The reaction [C6H4N3]* + Mo(CO)6 → [C6H4N3]Mo(CO)5* + CO at a full inhibitor layer of benzotriazole (bound by benzotriazole + NH2* → C6H4N3* + NH3; 3.4 per nm²), less one molecule per cell, on amorphous Si3N4 with 4.3 NH2 and 4.3 NH per nm² (1.16 nm² cell) was studied in r²SCAN+rVV10 (remark: an unconfirmed saddle; one patch of a glass that a learned potential made; the slab has a lower form), where its Bader partial charge on the reacting N atom in the transition-state structure equals -0.65 e, its Bader partial charge on the reacting Mo atom in the transition-state structure equals 1.41 e and its Bader partial charge on the reacting C atom in the transition-state structure equals 1.19 e.